r²SCAN+rVV10//rev-vdW-DF2 predicts that the reaction Al(C2H5)2(dmap)* → Al(C2H5)2* + dmap* on Al/Cu-terminated η2-CuAl(001) (axes b < c < a) (dmap: 1-dimethylamino-2-propoxide) (remark: this method puts whole depositions too far uphill) has a reaction energy with each species adsorbed separately of 0.53 eV.
r²SCAN+rVV10//rev-vdW-DF2 gives Cl atom transfer from adsorbed SiCl₃CH₃ to the Si-terminated Mo₅Si₃(110) surface, leaving SiCl₂CH₃* (remark: not checked against measurements) a reaction energy with each species adsorbed separately of -1.32 eV.
r²SCAN on r²SCAN+rVV10 geometries predicts that the reaction Si-O + HBr → Si-Br + H-O of one molecule with one Si-O bond in amorphous SiO_x (x = 1.75) in a supercell of composition Si₄₀O₇₀ (at one 1.62 Å bond picked as typical, with the attacked Si bonded to 4 O, and the leaving O to 2 Si at an angle of 127° to the bond) (remark: the same calculation in r2SCAN+rVV10 missed its lab check on reaction energies; the glass is a bond-switching model; the attacked bond doesn't fully break) has an energy change on reaction, starting from the free gas and the gas-free glass (negative when favoured) of 1.70 eV.
r²SCAN+rVV10//rev-vdW-DF2 predicts that HCO* dissociation to CO* + H* on the Ti₅Si₃(0001) surface exposing both Si and Ti (remark: not checked against measurements; run without spin, with rev-vdW-DF2's change with spin added; the program warned about an electronic state) has a reaction energy with each species adsorbed separately of -0.57 eV.